DFT results

With r²SCAN+rVV10, we obtain for monolayer GeSe in the SnS structure (at +2% strain along the armchair axis with the other axis held, in a form with the cell's two metals shifted opposite ways, on the polar form's lattice) (remark: not checked against measurements; the gap closes away from the polar form, so it's sensitive to the k-mesh) an energy referenced to the polar state of 229.15 meV per 4-atom cell. With r²SCAN, we obtain for monolayer GeS in the SnS structure (at +2% biaxial strain, in a form with no polar shift, on the polar form's lattice) (remark: not checked against measurements) an energy referenced to the polar state of 1089.89 meV per 4-atom cell. With r²SCAN, we obtain for an SnS-type monolayer of SnSe (in a form with no polar shift, on its own relaxed lattice) (remark: not checked against measurements) an energy referenced to the polar state of 49.07 meV per 4-atom cell. Calculations on monolayer SnTe in the SnS structure (at +4% strain along the armchair axis with the other axis held, in a form with the cell's two metals shifted opposite ways, on the polar form's lattice) with r²SCAN (remark: not checked against measurements) yield an energy referenced to the polar state of 88.11 meV per 4-atom cell. With GGA-PBEsol, we obtain for SnS-type monolayer SnS (in a form with no polar shift, on its own relaxed lattice) (remark: not checked against measurements) an energy referenced to the polar state of 1.33 meV per 4-atom cell.